Computed values

Compound	System	Method	Remark	Result
interstitial H in amorphous In-Ga-Zn-O with an In:Ga:Zn atomic ratio of 3:1:2	per-site values, averaged	HISS	a learned potential made the glass; not checked against measurements; only 8 of 28 sites gave a value; in r2SCAN it would probably ionise first at some sites; a larger cell would probably lower r2SCAN's barrier at most sites	min. single-hop energy barrier for hydroxyl formation from H bound to metal, charge state -1 1.49 eV
O-vacancy defect in an a-In-Zn-O film composition of In:Zn = 1:5 (atomic)	per-site values, averaged	r2SCAN	a learned potential made the glass; not checked against measurements	E_m,min for one vacancy hop, q = +2 0.62 eV
interstitial H in amorphous Ga-Zn oxide (Ga:Zn = 1:2)	mean over 3 sites with 1 Ga around the site	HSE06	a learned potential made the glass; not checked against measurements; in r2SCAN it would probably ionise first at some sites	ΔE‡ of the lowest-barrier H hop among metals, defect charge -1 1.18 eV
an O vacancy in amorphous In-Ga oxide (In:Ga = 2:1)	mean over 5 sites with 3 In + 1 Ga around the O site	HSE06	a learned potential made the glass; not checked against measurements	E_m,min for one vacancy hop, q = +2 0.44 eV
H interstitial in low-density amorphous InGaZnO4 (4.75 g/cm³)	site with 1 In neighbours, averaged over 7 sites	HSE06	a learned potential made the glass; not checked against measurements; in r2SCAN it would probably ionise first at some sites	ΔE‡ of the lowest-barrier H hop among metals, defect charge -1 0.75 eV
O-vacancy defect in an a-In-Ga-O film composition of In:Ga = 3:1 (atomic)	per-site values, averaged	HSE06 (relaxed in HSE06)	a learned potential made the glass; not checked against measurements	E_m,min for one vacancy hop, q = +2 0.47 eV
interstitial H in amorphous In-Ga-Zn-O with an In:Ga:Zn atomic ratio of 2:1:3	mean over 5 sites with 3 Zn around the hydroxyl's O	HSE06	a learned potential made the glass; not checked against measurements	minimum activation energy for a single proton jump to another O, charge state +1 0.54 eV
V_O+2H complex in a-InZnO (In:Zn = 1:3)	per-site values, averaged	HSE06	a learned potential made the glass; not checked against measurements; in r2SCAN it would probably ionise first at some sites; a larger cell would probably lower r2SCAN's barrier at most sites	lowest energy barrier for two metal-bonded hydrogen atoms to combine into H2 in a single hop (charge state 0) 1.29 eV
oxygen vacancy in amorphous indium–gallium–zinc oxide (In:Ga:Zn atomic ratio 1:2:1)	mean value for 3 oxygen sites, each 3-fold coordinated by gallium	HSE06	a learned potential made the glass; not checked against measurements	E_m,min for one vacancy hop, q = +2 0.58 eV
an O vacancy holding two H in amorphous In-Ga-Zn oxide (In:Ga:Zn = 10:1:1)	mean over sites	HSE06 (relaxed in HSE06)	a learned potential made the glass; not checked against measurements; a larger cell would probably lower r2SCAN's barrier at most sites	lowest energy barrier for two metal-bonded hydrogen atoms to combine into H2 in a single hop (charge state 0) 1.33 eV
an O vacancy in amorphous In-Ga-Zn oxide (In:Ga:Zn = 1:3:2)	mean over 5 sites with 1 In + 1 Ga + 1 Zn around the O site	HSE06	a learned potential made the glass; not checked against measurements	E_m,min for one vacancy hop, q = +2 0.62 eV
interstitial H in amorphous In-Zn oxide (In:Zn = 1:1)	mean over 3 sites with 3 Zn around the hydroxyl's O	HSE06	a learned potential made the glass; not checked against measurements	minimum activation energy for a single proton jump to another O, charge state +1 0.81 eV
oxygen vacancy in amorphous indium–gallium–zinc oxide (In:Ga:Zn atomic ratio 5:1:3)	per-site values, averaged	HISS	a learned potential made the glass; not checked against measurements	E_m,min for one vacancy hop, q = +2 0.68 eV
interstitial H in amorphous In-Ga-Zn-O with an In:Ga:Zn atomic ratio of 1:4:1	per-site values, averaged	HSE06	a learned potential made the glass; not checked against measurements	minimum activation energy for a single proton jump to another O, charge state +1 0.69 eV
oxygen vacancy in amorphous indium–gallium–zinc oxide (In:Ga:Zn atomic ratio 1:1:2)	per-site values, averaged	HISS	a learned potential made the glass; not checked against measurements	E_m,min for one vacancy hop, q = +2 0.74 eV
O vacancy holding one H in amorphous Ga-Zn oxide (Ga:Zn = 1:1)	per-site values, averaged	HSE06	a learned potential made the glass; not checked against measurements	min. single-hop energy barrier for hydroxyl formation from H bound to metal, charge state +1 1.46 eV; ΔE‡ of the lowest-barrier H hop among metals, defect charge +1 1.92 eV